Compound; Space group; Theory; Theoretical E_g (direct) [eV]
MgZn₂Se₂Te; P3m1, #156; r²SCAN; 0.997